Simulation summary

We ran DFT-r2SCAN on Ca₈N₄Se (space group F4̄3m, no. 216) (at 300 K) and found that its lattice component of thermal conductivity (κ_l) is 1.9 W m⁻¹ K⁻¹, its κ_lat without phonon-isotope scattering is 1.9 W m⁻¹ K⁻¹, its lattice thermal conductivity of a polycrystal with 100 nm grains is 1.4 W m⁻¹ K⁻¹, its lattice thermal diffusivity (D_lat) is 1.2 mm²/s, its volumetric heat capacity at constant volume is 1.59 MJ/(m³ K) and its specific-heat-weighted anharmonic phonon linewidth in percent of frequency is 4.3.